Computed values

Al2O3 on the As-terminated In0.5Ga0.5As(001) surface, As atom (bonded to 1 Al at 2.44 Å, 1 As at 2.49 Å, 1 Ga at 2.59 Å and 1 In at 2.70 Å; 4.8 Å from the defect's centre; 1.1 Å into the In0.5Ga0.5As from the interface) at a regular As-As bond with added H (charge +1; 1.4 Å into the In0.5Ga0.5As from the interface) in a stack
functional: HSE06 ΔSCF
remark: atoms' shifts narrowly missed their lab check; one small model of the interface; the alloy is an ordered stand-in
core-level As 3d binding-energy shift (relative to the same atom without the defect): 1.12 eV

non-crystalline In-Ga oxide of metal composition In:Ga = 3:1, O atom (bonded to 2 In and 1 Ga; 2.80 Å from the defect) at interstitial H (charge -1; as H on metal; nearest metals In at 1.8 Å, In at 2.0 Å, Ga at 2.8 Å, In at 3.0 Å and Ga at 3.7 Å)
functional: LAK on r²SCAN geometries
remark: such values missed their lab check; a learned potential made the glass; usually not the lowest form at this charge
quadrupole coupling C_Q of ¹⁷O: 4.27 MHz

the gas-phase reaction HfCpCl3 + SiCl(OSiH3)3 → HfCl4 + Si(OSiH3)3(cyclo[CHCHCHCHCH]), second reactant: a molecular model of a chloride; surface modeled: silica
functional: r²SCAN-D4//ωB97X-D3(BJ)
remark: not checked against measurements
activation enthalpy at 298 K (from separated reactants, singlet path): 196.3 kJ/mol

dehydrated amorphous SiO2 with 1.4 free OH groups per nm² and strained, exposed Si atoms, PH3 adsorbed, surface cell area 1.45 nm²
functional: ωB97M-V//r²SCAN+rVV10
remark: not checked against measurements; one patch of a glass that a learned potential made; the slab has a lower form
molecular adsorption energy (negative if bound): -0.55 eV

clean tungsten (110) surface, bis(ethylcyclopentadienyl)ruthenium adsorbed on a full inhibitor layer of (dimethylamino)trimethylsilane (bound by SiMe3(NMe2) → SiC5H14N* + ½ H2; 2.0 per nm²), surface cell area 1.48 nm²
functional: rev-vdW-DF2//r²SCAN+rVV10
remark: not checked against measurements
molecular adsorption energy (negative if bound): -0.58 eV

the gas-phase dissociation ZrEtCl2 → ZrCl2 + C2H5
functional: ωB97M-V//ωB97X-D3(BJ)
remark: not checked against measurements
bond dissociation energy at 0 K: 3.00 eV

wurtzite AlN, Sn_{Al}, most favourable atomic arrangement for each defect charge
functional: HSE06 hybrid DFT
remark: not checked against measurements
transition level above the valence band top at a hydrostatic volume change of -1.5% (+1/-1): 4.584 eV
transition level above the valence band top at a hydrostatic volume change of +1.5% (+1/-1): 4.453 eV
transition level above the valence band top at -2% biaxial strain in the (001) plane (+1/-1): 4.722 eV
transition level above the valence band top at +2% biaxial strain in the (001) plane (+1/-1): 4.279 eV
transition level above the valence band top at -1% strain under uniaxial stress along [100] (+1/-1): 4.560 eV
transition level above the valence band top at +1% strain under uniaxial stress along [100] (+1/-1): 4.476 eV

reaction of HF with the hafnium silicate model compound Hf(OH)3-OSi(OH)3 to break the Hf–O bond under aqueous conditions, 3 extra explicit H2O, [etchant] = 1 M, incoming ligand coordinates to the metal first
functional: ωB97M-V/SMD//B3LYP-D4
remark: this method missed its lab check; the metal has fewer neighbors than in many solids, so may react far more easily than its film; the metal may hold too few waters; ωB97M-V's barriers on metals are below measured ones; forms with a further bridge, which can be much lower, were left out
Gibbs energy barrier at 25 °C (largest rise from the reactants or any minimum reached first): 64.4 kJ/mol
log10 of the Eyring rate per bond in s⁻¹ (25 °C, 1 mol/L of etchant): 1.5

subsurface interstitial H under the Pd(111) surface, 1.7 H atoms/nm², most stable site up to 2.15 Å deep
functional: r²SCAN+rVV10 on rescaled rev-vdW-DF2 geometries
remark: the same calculation in rev-vdW-DF2 missed its lab check on pure metals
absorption energy (H taken from gaseous ½ H2, negative if exothermic): -0.27 eV
energy relative to H on the surface: 0.42 eV

AlMe2Cl adsorbed on GaN(0001), with OH on three in four of the top Ga atoms and H2O on the rest, coverage 0.95 per nm², intact
functional: r²SCAN+rVV10
remark: the slab has an unscreened polarization field; the surface is metastable, as it has a lower form
net Bader charge on the adsorbate: 0.06 e
vacuum level shift on adsorption: 0.82 eV

an isolated pair of neutral Cl and Mn atoms, lowest electronic state found, relative to the separate atoms
functional: scalar-relativistic LDA
remark: not checked against measurements
interaction energy (1.8 Å apart): -3.262 eV
interaction energy (2 Å apart): -4.113 eV

monoclinic HfO2 in P21/c, W on Hf's site, charge +2, atom: Hf with 7 O at 2.03 to 2.21 Å, 3.9 Å from the defect
functional: r2SCAN meta-GGA
Bader charge of Hf (ground state): 2.67 e
change in the Bader charge of Hf (from the perfect crystal): 0.02 e

amorphous indium gallium zinc oxide with an atomic ratio of In:Ga:Zn = 2:2:1, Ga atom (bonded to 4 O; 3.61 Å from the defect) at interstitial H (charge +1; as a hydroxyl; nearest metals In at 2.6 Å, Ga at 2.6 Å, In at 2.7 Å, Ga at 2.7 Å and Ga at 3.0 Å)
functional: HSE06 on r²SCAN geometries
remark: such values missed their lab check; a learned potential made the glass
quadrupole coupling C_Q of ⁷¹Ga: 9.4 MHz

hydrolytic cleavage of the germanium–oxygen bond of the GeO2 model compound Ge(OH)F2-OGe(OH)3 by H3O⁺ in aqueous acid, with 3 extra explicit water molecules and 1 M etchant, via an associative route other than the lowest route identified
functional: ωB97M-V/SMD//B3LYP-D4
remark: this method missed its lab check; probably too high, as the hydronium must stay beside the bond
Gibbs energy barrier at 25 °C (largest rise from the reactants or any minimum reached first): 55.8 kJ/mol

Al(dmap)(CH3) adsorbed on Al-terminated θ-CuAl2(001), dmap: 1-dimethylamino-2-propoxide
functional: rev-vdW-DF2
shortest bond from adsorbate Al to surface Al: 2.60 Å
shortest bond from adsorbate O to surface Al: 1.90 Å
Al-C bond length within the adsorbate: 1.99 Å
longest C-C bond length within the adsorbate: 1.53 Å
Al-O bond length within the adsorbate: 1.89 Å
C-O bond length within the adsorbate: 1.45 Å

an isolated pair of neutral He and Pt atoms, lowest electronic state found, head-on collision, by centre-of-mass energy
functional: scalar-relativistic CCSD(T)
remark: not checked against measurements
distance of closest approach (at 300 eV): 0.4748 Å
distance of closest approach (at 1000 eV): 0.3026 Å
distance of closest approach (at 3000 eV): 0.1853 Å